With r2SCAN, we obtain for kyanite (Al<sub>2</sub>SiO<sub>5</sub>) a valence-band separation E<sub>v1</sub> − E<sub>v2</sub> of 0.03 eV.